NH2/H-terminated Si(100)-(2×1) (one of each per dimer, all NH2 on the same side of the dimer row), Al atom (bonded to 3 Cl, and to N of the surface) of intact adsorbed AlCl3, coverage 0.85 per nm² by PBEsol ΔSCF on r²SCAN+rVV10 geometries (remark: not checked against measurements) -> XPS chemical shift of Al 2p3/2 vs. Al bonded to 3 Cl in AlCl3(g) -3.50 eV
bare NiAl(110), Al atom (bonded to 3 N, and to Ni of the surface) of intact adsorbed Al(NMe2)3, coverage 1.08 per nm² by RPBE ΔSCF on r²SCAN+rVV10 geometries (remark: not checked against measurements) -> core-level Al 2p3/2 binding-energy shift (relative to Al bonded to 3 N in gaseous Al(NMe2)3, after adding the adsorbate-free surface's work function) -1.02 eV
TiN(111) slab capped by a complete O plane in place of the next N plane, with one O–H bond per three capping O atoms, Al atom (bonded to 3 C, and to O of the surface) of intact adsorbed AlMe3, coverage 1.08 per nm² by PBEsol ΔSCF on r²SCAN+rVV10 geometries (remark: not checked against measurements; an idealized termination) -> core-level Al 2p3/2 binding-energy shift (relative to Al bonded to 3 C in gaseous AlMe3, after adding the adsorbate-free surface's work function) -3.18 eV
dried amorphous SiO2 substrate with exposed, strained silicon sites and 1.4 × 10¹⁴ free OH groups per cm², Al atom (in CH3AlCl; bonded to C and Cl, and to O of the surface) of reacted AlMe2Cl (split into CH3AlCl (on O) and CH3 (on Si)), coverage 0.69 per nm² by PBEsol ΔSCF on r²SCAN+rVV10 geometries (remark: not checked against measurements; one small patch, and a learned potential made the glass; the surface is metastable, as it has a lower form; other products may be lower) -> chemical shift of the aluminum 2p3/2 binding energy relative to aluminum bound to 2 C and Cl in vapour-phase dimethylaluminium chloride 0.35 eV
hydroxylated α-Al2O3(0001) slab carrying 15.3 bridging OH groups per square nanometer of surface, surface Al atom (bonded to 5 O; 1.4 Å below the adsorbate-free surface's top heavy atom) beside intact adsorbed AlMe, coverage 0.73 per nm² by PBEsol ΔSCF on r²SCAN+rVV10 geometries (remark: its lab check passed, but had no case like this; at best metastable, as a reacted form is lower; a bond of the surface opens) -> binding energy offset of the aluminum 2p3/2 photoemission peak from the substrate's own peak 0.40 eV
β-Si3N4(0001) termination carrying 6.0 NH2 + 6.0 NH per nm², Al atom (bonded to C and 2 Cl, and to N of the surface) of intact adsorbed AlMeCl2, coverage 0.67 per nm² by r²SCAN ΔSCF on r²SCAN+rVV10 geometries (remark: not checked against measurements) -> core-level Al 2p3/2 binding-energy shift (relative to Al bonded to C and 2 Cl in gaseous AlMeCl2) -3.53 eV, initial-state part of the Al 2p3/2 shift (relative to Al bonded to C and 2 Cl in gaseous AlMeCl2) -2.36 eV, final-state (screening) part of the Al 2p3/2 shift (relative to Al bonded to C and 2 Cl in gaseous AlMeCl2) -1.17 eV
bare Rh(111), Al atom (bonded to H and 2 C, and to 3 Rh of the surface) of intact adsorbed AlHMe2, coverage 1.01 per nm² by RPBE ΔSCF on r²SCAN+rVV10 geometries (remark: not checked against measurements; at best metastable, as a reacted form is lower) -> core-level Al 2p3/2 binding-energy shift (relative to Al bonded to H and 2 C in gaseous AlHMe2, after adding the adsorbate-free surface's work function) -1.95 eV
bare RuAl(110) surface, surface Al atom (bonded to 6 Ru and 3 Al, and to F of the adsorbate; level with the adsorbate-free surface's top heavy atom; one of 3 alike) beside reacted SF4 (split into FS (on Ru), F (on Al) and 2 × F (on Al and Ru)), coverage 1.00 per nm² by PBEsol ΔSCF on r²SCAN+rVV10 geometries (remark: its lab check passed, but had no case like this; other products may be lower) -> binding energy offset of the aluminum 2p3/2 photoemission peak from the substrate's own peak 0.91 eV
AlN(10-10) with coadsorbed NH2 and H, one on each first-layer Al and N atom, respectively, Al atom (in CH3AlCl; bonded to C and Cl, and to 2 N of the surface) of the adsorbed product of the step N-H* + AlMe2Cl → N-AlMeCl* + CH4, coverage 1.08 per nm² by PBEsol ΔSCF on r²SCAN+rVV10 geometries (remark: its lab check passed, but had no case like this; the product may have lower forms) -> binding energy offset of the aluminum 2p3/2 photoemission peak from the substrate's own peak 0.60 eV
gaseous trihydrido(trimethylamine)aluminium (AlH3(NMe3)), Al atom (bonded to 3 H and N), isolated molecule by r²SCAN ΔSCF on r²SCAN+rVV10 geometries (remark: its lab check passed, but lacked some of these elements) -> XPS chemical shift of Al 2p3/2 vs. Al bonded to 3 Cl in AlCl3(g) -4.16 eV, initial-state contribution to the Al 2p3/2 core-level shift relative to Al bonded to 3 Cl in gas-phase AlCl3 -4.03 eV, Al 2p3/2 BE shift due to final-state effects, referenced to Al with 3 bonded Cl neighbors in AlCl3 vapor -0.13 eV
Ir(111), with a quarter layer of O in fcc hollows (2×2), Al atom (bonded to 3 Cl, and to O of the surface) of intact adsorbed AlCl3, coverage 0.98 per nm² by RPBE ΔSCF on r²SCAN+rVV10 geometries (remark: not checked against measurements) -> XPS chemical shift of Al 2p3/2 vs. Al bonded to 3 Cl in AlCl3(g) (adsorbate-free surface work function added) -2.85 eV
surface-hydroxylated m-HfO2(-111) (2.3 OH_t and 2.3 OH_br per nm²), Al atom (bonded to 2 C and Cl, and to O of the surface) of intact adsorbed AlMe2Cl, coverage 0.76 per nm² by HSE06 ΔSCF on r²SCAN+rVV10 geometries (remark: not checked against measurements) -> chemical shift of the aluminum 2p3/2 binding energy relative to aluminum bound to 2 C and Cl in vapour-phase dimethylaluminium chloride -2.34 eV
bare (001) surface of C54-TiSi2, Al atom (bonded to 2 C and Cl, and to Si and Ti of the surface) of intact adsorbed AlMe2Cl, coverage 0.64 per nm² by PBEsol ΔSCF on r²SCAN+rVV10 geometries (remark: not checked against measurements; the thin slab distorts; the surface is metastable, as it has a lower form; at best metastable, as a reacted form is lower) -> Al 2p3/2 binding energy shift relative to Al bonded to 2 C and Cl in gas-phase AlMe2Cl, with the work function of the adsorbate-free surface added -3.21 eV
bare Cu(111) slab, Al atom (bonded to 2 C and Cl, and to 3 Cu of the surface) of intact adsorbed AlMe2Cl, coverage 1.14 per nm² by r²SCAN ΔSCF on r²SCAN+rVV10 geometries (remark: not checked against measurements) -> Al 2p3/2 binding energy shift relative to Al bonded to 2 C and Cl in gas-phase AlMe2Cl, with the work function of the adsorbate-free surface added -3.04 eV, initial-state part of the Al 2p3/2 shift (relative to Al bonded to 2 C and Cl in gaseous AlMe2Cl, after adding the adsorbate-free surface's work function) -0.13 eV, final-state (screening) part of the Al 2p3/2 shift (relative to Al bonded to 2 C and Cl in gaseous AlMe2Cl, after adding the adsorbate-free surface's work function) -2.91 eV
gaseous aluminium tribromide (AlBr3), Al atom (bonded to 3 Br), isolated molecule by HSE06 ΔSCF on r²SCAN+rVV10 geometries (remark: its lab check passed, but lacked some of these elements) -> XPS chemical shift of Al 2p3/2 vs. Al bonded to 3 Cl in AlCl3(g) -0.36 eV
bare Mo(110) slab, Al atom (bonded to 4 Mo of the surface) of the adsorbed product of the step AlMe* → Al* + Me* (earlier: AlMe3 monomer dissociates at its bond to Me, then the fragment gives Me to the face), coverage 0.89 per nm² by PBEsol ΔSCF on r²SCAN+rVV10 geometries (remark: not checked against measurements; the product may have lower forms) -> core-level Al 2p3/2 binding-energy shift (relative to Al bonded to 3 C in gaseous AlMe3, after adding the adsorbate-free surface's work function) -2.62 eV